Simulation summary

We ran PET-OMat-S (machine-learned potential) on Cs3K2AuBi2 [R-3m, #166] and found that its lowest zone-center optical phonon frequency (negative if imaginary) is 27.47 cm^-1.

We ran PBEsol on CsScH2P2O8 [P21/c, #14] (+1.5% uniaxial strain along [100]) and found that its lowest zone-center optical phonon frequency (negative if imaginary) is 33.42 cm^-1, its average high-frequency dielectric constant is 2.920 and its orientationally averaged refractive index in the long-wavelength limit is 1.709.

When FeNiF6 [R-3, #148] is calculated with SevenNet-l3i5 (machine-learned potential), the lowest zone-center optical phonon frequency (negative if imaginary) is 105.6 cm^-1.

We ran r²SCAN on C13H11Br2N2Sb [Cm, #8] (at 8 GPa) and found that its lowest zone-center optical phonon frequency (negative if imaginary) is 76.13 cm^-1, its average high-frequency dielectric constant is 4.640 and its orientationally averaged refractive index in the long-wavelength limit is 2.154.

When ScZrNi4Al2 [P-6m2] is calculated with HSE06, the lowest zone-center optical phonon frequency (negative if imaginary) is 112.3 cm^-1.

When TiTa2Mo5 [I4/mmm, #139] is calculated with EAM (force field), the lowest zone-center optical phonon frequency (negative if imaginary) is 93.83 cm^-1.

We ran PET-OMat-S (machine-learned potential) on Np2S5 [P42/nmc] and found that its lowest zone-center optical phonon frequency (negative if imaginary) is 42.53 cm^-1.

When Ru7Al2 [P-3m1, #164] is calculated with PET-OMat-S (machine-learned potential), the lowest zone-center optical phonon frequency (negative if imaginary) is 88.24 cm^-1.